DFT results

r2SCAN+rVV10 run on Sr(OH)Cl·2H2O (P4/nmm) finished: density-of-states mass of conduction electrons = 0.46 m_e, electron effective density of states (Nc) at room temperature = 8e+18 cm⁻³, splitting between the lowest and second-lowest conduction bands = 0.63 eV, effective mass of a hole (m*h) = 8.5 m_e, hole density-of-states effective mass = 11 m_e, effective density of states in the valence band at room temperature = 8.7e+20 cm⁻³
r2SCAN+U run on SnFeBi2O6 (P21/c) finished: density-of-states mass of conduction electrons = 2.0 m_e, electron effective density of states (Nc) at room temperature = 6.9e+19 cm⁻³, energy distance to the next-lowest conduction band with the same spin orientation = 0.20 eV, effective mass of a hole (m*h) = 19 m_e, hole density-of-states effective mass = 15 m_e, effective density of states in the valence band at room temperature = 1.5e+21 cm⁻³
r2SCAN+rVV10 run on KAuPuS3 (Cmcm) finished: density-of-states mass of conduction electrons = 5.3 m_e, electron effective density of states (Nc) at room temperature = 3.1e+20 cm⁻³, energy distance to the next-lowest conduction band with the same spin orientation = 0.00 eV, effective mass of a hole (m*h) = 1.6 m_e, hole density-of-states effective mass = 2.7 m_e, effective density of states in the valence band at room temperature = 1.1e+20 cm⁻³
r2SCAN+rVV10 run on Ag3Gd2CsSe5 (Cmcm) finished: density-of-states mass of conduction electrons = 0.28 m_e, electron effective density of states (Nc) at room temperature = 3.7e+18 cm⁻³, energy distance to the next-lowest conduction band with the same spin orientation = 0.28 eV, effective mass of a hole (m*h) = 0.61 m_e, hole density-of-states effective mass = 0.78 m_e, effective density of states in the valence band at room temperature = 1.7e+19 cm⁻³
r2SCAN+rVV10 run on SnInTe3 (P-31m) finished: density-of-states mass of conduction electrons = 0.27 m_e, electron effective density of states (Nc) at room temperature = 3.5e+18 cm⁻³, splitting between the lowest and second-lowest conduction bands = 0.00 eV, effective mass of a hole (m*h) = 0.73 m_e, hole density-of-states effective mass = 3.4 m_e, effective density of states in the valence band at room temperature = 1.6e+20 cm⁻³
r2SCAN meta-GGA run on Ba3NbO6 (P1) finished: density-of-states mass of conduction electrons = 7.7 m_e, electron effective density of states (Nc) at room temperature = 5.3e+20 cm⁻³, energy distance to the next-lowest conduction band with the same spin orientation = 2.84 eV, ΔE from CBM to opposite-spin CBM = 2.80 eV, effective mass of a hole (m*h) = 4.3 m_e, hole density-of-states effective mass = 5.5 m_e
r2SCAN meta-GGA run on K3AgS2O8 (P-3m1) finished: density-of-states mass of conduction electrons = 0.63 m_e, electron effective density of states (Nc) at room temperature = 1.2e+19 cm⁻³, splitting between the lowest and second-lowest conduction bands = 2.94 eV, effective mass of a hole (m*h) = 4.9 m_e, hole density-of-states effective mass = 16 m_e, effective density of states in the valence band at room temperature = 1.6e+21 cm⁻³
r2SCAN+rVV10 run on Na2SrHgBr6 (R3) finished: density-of-states mass of conduction electrons = 0.68 m_e, electron effective density of states (Nc) at room temperature = 1.4e+19 cm⁻³, splitting between the lowest and second-lowest conduction bands = 3.03 eV, effective mass of a hole (m*h) = 7.7 m_e, hole density-of-states effective mass = 17 m_e, effective density of states in the valence band at room temperature = 1.7e+21 cm⁻³
r2SCAN+rVV10 run on Mg(ClO3)2·6H2O (P21/c) finished: density-of-states mass of conduction electrons = 5.5 m_e, electron effective density of states (Nc) at room temperature = 3.2e+20 cm⁻³, splitting between the lowest and second-lowest conduction bands = 0.00 eV, effective mass of a hole (m*h) = 10 m_e, hole density-of-states effective mass = 12 m_e, effective density of states in the valence band at room temperature = 1e+21 cm⁻³
r2SCAN meta-GGA run on In2Sr3O6 (I4/mmm) finished: density-of-states mass of conduction electrons = 0.36 m_e, electron effective density of states (Nc) at room temperature = 5.5e+18 cm⁻³, splitting between the lowest and second-lowest conduction bands = 1.95 eV, effective mass of a hole (m*h) = 0.93 m_e, hole density-of-states effective mass = 2.0 m_e, effective density of states in the valence band at room temperature = 7.2e+19 cm⁻³
r2SCAN+rVV10 run on TiCs6S4 (P63mc) finished: density-of-states mass of conduction electrons = 5.5 m_e, electron effective density of states (Nc) at room temperature = 3.2e+20 cm⁻³, energy distance to the next-lowest conduction band with the same spin orientation = 0.02 eV, effective mass of a hole (m*h) = 6.3 m_e, hole density-of-states effective mass = 4.0 m_e, effective density of states in the valence band at room temperature = 2e+20 cm⁻³
r2SCAN+U run on V4O3F9 (P1) finished: density-of-states mass of conduction electrons = 6.9 m_e, electron effective density of states (Nc) at room temperature = 4.6e+20 cm⁻³, energy distance to the next-lowest conduction band with the same spin orientation = 0.36 eV, ΔE from CBM to opposite-spin CBM = 0.58 eV, effective mass of a hole (m*h) = 11 m_e, hole density-of-states effective mass = 13 m_e